Simulation summary

four-coordinate vacancy with Nb and Mg neighbors in HfO2 (Δμ(O) = −4 eV)
functional: VASP (PBEsol, Makov-Payne)
thermal trap depth of the first electron: 1.52 eV
relaxation energy of the first added electron: 0.932 eV
effective correlation energy U: 0.496 eV